DFT results

Q: What does harmonic transition-state theory on r²SCAN+rVV10//rev-vdW-DF2 give for the reaction Ti(N(CH3)2)Cl2* → Ti(N(CH3)2)Cl* + Cl* on Al-terminated Al3Ti(110) (remark: the same calculation in rev-vdW-DF2 missed its lab check on barriers; may include the slab's own magnetism; the program warned about an electronic state)?
A: The log10 of the reverse rate constant in s⁻¹ at 300 °C, per site at unit coverages is 11.5.

Q: What does harmonic transition-state theory on optB88-vdW//rev-vdW-DF2 give for the reaction Mo(C2H5)I3* → MoI3* + C2H5* on Mo(110) (remark: the same calculation in rev-vdW-DF2 missed its lab check on barriers; a bond is so stretched that an adsorbate may be little more than its pieces; the barrier may be too low, as DFT didn't follow the whole path)?
A: The log10 of the reverse rate constant in s⁻¹ at 300 °C, per site at unit coverages is 6.6.

Q: What does harmonic transition-state theory on RPBE//rev-vdW-DF2 give for CH3CHNCH3(ads) → CH3CNCH3(ads) + H(ads) on the Cu(111) surface?
A: The log10 of the reverse rate constant in s⁻¹ at 300 °C, per site at unit coverages is 7.8 and the log₁₀ of the surface reaction probability per collision from the gas phase at 300 °C is -14.6.

Q: What does harmonic transition-state theory on r²SCAN+rVV10//rev-vdW-DF2 give for the reaction SiBrI3* → SiBrI2* + I* on Si-terminated TaSi2(10-12) (remark: the same calculation in rev-vdW-DF2 missed its lab check on barriers; the surface itself rearranges)?
A: The log10 of the reverse rate constant in s⁻¹ at 300 °C, per site at unit coverages is -4.3.